Simulation summary

DFT-HSE06 run on 4H-SiC in P63mc, As on Si's site next to a vacancy of Si, on the quasi-cubic site of Si and the quasi-cubic site of Si, net spin 2 μB at charge -1 and 1 μB at charge -2 (remark: the spin is unsure; such values missed their lab check) finished: emission linewidth at 0 K for electron capture by the -1 charge state = 0.36 eV, emission FWHM at 0 K for hole capture in charge state -2 = 0.37 eV
DD-RSH-CAM run on ferroelectric LiNbO₃ in No. 161, Se atom occupying an O lattice site (Se_O) (remark: a further charge may be stable) finished: most positive stable charge = 4 e, lowest stable charge state q = 0.00 e